Simulation summary

We ran r2SCAN on the (10-10) facet of Ti2Nb7MoTe16 [P-6m2] and found that its surface energy is 0.62 J/m2. We ran r2SCAN on the (100) facet of CoPd7S2 [P1] and found that its surface energy is 1.12 J/m2.